Computed values

- SnGe2 (Cm), In_Sn (next to 1 Ge and 3 Sn), 1 of 12 replaced: vdW-DF2 (remark: doubtful: the average over energy may be far from the value at the Fermi level itself, and can even change the other way) density of electronic states g(E) within roughly 0.4 eV on either side of the Fermi level 0.113 states/eV per atom
- PdCo4Se8 (I-4m2), Zn_Co, 1 of 8 replaced: r2SCAN density of electronic states g(E) within roughly 0.4 eV on either side of the Fermi level 0.555 states/eV per atom
- Ta3Nb4C2N5 (P3m1), Si substituting for C (site 1 of 2), 16.7% Si: PBEsol density of electronic states g(E) within roughly 0.4 eV on either side of the Fermi level 0.407 states/eV per atom
- VW3S6Se2 (Imm2), neutral S_Se, simulation box of 24 atoms: GFN1-xTB (tight binding) (remark: doubtful: it relaxed to a cell whose proportions differ from the given one's by over 8%) density of electronic states g(E) within roughly 0.4 eV on either side of the Fermi level 0.469 states/eV per atom
- MgCd3O4 (Pmmm): MS-B86bl density of electronic states g(E) within roughly 0.4 eV on either side of the Fermi level 0.117 states/eV per atom
- Pt5NiP (P4/mmm): LDA (remark: not the ground state; doubtful) density of electronic states g(E) within roughly 0.4 eV on either side of the Fermi level 1.181 states/eV per atom
- AgCuNi4 (P-1): r2SCAN density of electronic states g(E) within roughly 0.4 eV on either side of the Fermi level 1.095 states/eV per atom, spin polarization ratio near the Fermi energy -70.13 %, max. atomic spin moment m_s 0.628 μB
- Al3NiHf2 (R-3m): LAK density of electronic states g(E) within roughly 0.4 eV on either side of the Fermi level 0.681 states/eV per atom
- AlMg3Ba2Ge4 (P-4m2): r2SCAN density of electronic states g(E) within roughly 0.4 eV on either side of the Fermi level 0.158 states/eV per atom
- NiCo2Mo (I-4m2), vanadium incorporated on the molybdenum sublattice, 1 of 9 replaced: r2SCAN (remark: doubtful) density of electronic states g(E) within roughly 0.4 eV on either side of the Fermi level 0.751 states/eV per atom, spin polarization ratio near the Fermi energy -9.21 %, M_tot per cell 20.8 μB, max. atomic spin moment m_s 1.457 μB
- 2H-TaSe2: r2SCAN density of electronic states g(E) within roughly 0.4 eV on either side of the Fermi level 0.624 states/eV per atom
- Ag2CuAu2Ni4 (C2/m): HSE06 density of electronic states g(E) within roughly 0.4 eV on either side of the Fermi level 0.261 states/eV per atom, spin polarization ratio near the Fermi energy -16.56 %, max. atomic spin moment m_s 0.991 μB
- Ti2WMoS8 (Pmm2), neutral Mo-on-Ti antisite (site 1 of 2), 24-atom cell: r2SCAN-L density of electronic states g(E) within roughly 0.4 eV on either side of the Fermi level 0.505 states/eV per atom
- MgCu2O3 (Pmmn), N substituting for O (4-fold site), 1 in 24: r2SCAN density of electronic states g(E) within roughly 0.4 eV on either side of the Fermi level 0.321 states/eV per atom
- Ni3Sb (Pm-3n), Bi substituting for Sb, 1 in 8: r2SCAN-L density of electronic states g(E) within roughly 0.4 eV on either side of the Fermi level 1.163 states/eV per atom
- PtSi2 (Fm-3m): r2SCAN density of electronic states g(E) within roughly 0.4 eV on either side of the Fermi level 0.264 states/eV per atom